{"compound": "La3Ge5 (lanthanum germanide)", "space_group": "P-62m", "method": "r2SCAN meta-GGA", "calculated density [g cm⁻³]": 6.50, "energy relative to competing phases [meV/atom]": 25, "cohesive energy Ec [eV/atom]": 4.73, "total DOS at the Fermi energy [per eV per atom]": 0.47}
{"compound": "Zr3O3N2", "space_group": "Cmcm", "method": "r2SCAN meta-GGA", "calculated density [g cm⁻³]": 5.06, "energy relative to competing phases [meV/atom]": 7, "cohesive energy Ec [eV/atom]": 7.30}